Computed values

Sr4P2ClI (space group R-3m) / PET-MAD-S 1.6 (machine-learned potential) / frequency of the lowest Γ-point optical mode (negative values denote imaginary frequencies): 39.27 cm⁻¹
C5H8Cl8Ta2O5 (space group P21/c) / PET-OMat-S+D3(BJ) (machine-learned potential) / frequency of the lowest Γ-point optical mode (negative values denote imaginary frequencies): 20.40 cm⁻¹
Rb2AgCuTe2 (space group P-6m2) / GGA-PBEsol / frequency of the lowest Γ-point optical mode (negative values denote imaginary frequencies): 36.60 cm⁻¹
Ni4Au3 (space group I4/mmm) / PET-OMat-S (machine-learned potential) / frequency of the lowest Γ-point optical mode (negative values denote imaginary frequencies): 50.63 cm⁻¹